{"formula": "hafnium cobalt germanide (HfCoGe2)", "sg": "P4/nmm", "xc": "DFT-r2SCAN", "E_f [eV/atom]": -0.43}